Within r2SCAN+rVV10, an m-HfO2 (-111) slab in vacuum (P21/c, 5 cation layers) (O adatoms bound as peroxide, 4 per 44 Å² on each surface) (remark: not checked against measurements) is found to have a mean bond length of O bound to 3 cations (at the surface) of 2.06 Å, a mean Bader charge of O bound to 3 cations (at the surface) of -1.28 e, a mean bond length of O bound to 4 cations (at the surface) of 2.20 Å, a mean Bader charge of O bound to 4 cations (at the surface) of -1.34 e, a mean bond length of peroxide O bound to 1 cation (at the surface) of 2.01 Å and a mean Bader charge of peroxide O bound to 1 cation (at the surface) of -0.50 e.